Calculated properties

HSE06 hybrid DFT predicts that SnInAg2Sb2 (space group No. 8) (remark: doubtful) has an energy of mixing from AgInSb and AgSnSb in the Ima2 structure of -4.076 meV/atom.